| formula | symmetry | case | method | formation energy [eV/atom] |
|---|---|---|---|---|
| CuInGa₃ | No. 107 | - | DFT (r2SCAN) | 0.0 |
| TlPb₂Bi | No. 123 | - | r²SCAN+rVV10 | 0.0 |
| Al₂Ti₈N₉ | No. 156 | no spin | DFT (r2SCAN) | -1.8 |
| V₄AlC₃ MAX phase | - | - | DFT (r2SCAN) | -0.6 |
| Ti3W2Ga3H | P63/mcm | - | DFT-PBE | -0.3 |
| Ir2GaGe3 | Cm | - | DFT (r2SCAN) | -0.3 |
| BaPtH₄ | No. 15 | - | r²SCAN+rVV10 | -0.6 |
| Li₃PH(BH₄) | No. 1 | - | r²SCAN+rVV10 | -0.4 |
| Ba₂SbTe₂F₃ | No. 39 | - | rev-vdW-DF2 | -2.5 |
| SrMg₅SbAs₃ | No. 156 | - | r²SCAN+rVV10 | -0.9 |
| Sr3Ru(CN)4 | P1 | - | r²SCAN+rVV10 | -0.6 |
| YB2C2 | P4/mbm | - | DFT (r2SCAN) | -0.5 |